DFT results

| formula | case | theory | remark | activation barrier (from the adsorbed state) [eV] | transition-state energy (relative to the separated reactants) [eV] |
|---|---|---|---|---|---|
| NH-terminated TiN(111) (a full NH monolayer on the sites of the next N layer) | reaction N-H* + Hf(OtBu)4 → N-Hf(OtBu)3* + tBuOH (Hf(OtBu)4 = tetrakis(tert-butoxo)hafnium), 1.47 nm² cell | RPBE//r2SCAN+rVV10 | r2SCAN+rVV10 missed its lab check on barriers; the saddle covers only part of the step | 1.95 | 2.81 |